Calculated properties

[ωB97M-V//ωB97X-D3(BJ)] gaseous SiH2(C2H4), name: (ethylene)dihydridosilicon (remark: the ion is at best metastable): Si 3p share of the extra electron's orbital in the rearranged anion = 55 %, C 2p share of the extra electron's orbital in the rearranged anion = 34 %, Si 3s share of the extra electron's orbital in the rearranged anion = 6 %, root-mean-square radius of the extra electron's orbital in the rearranged anion = 2.4 Å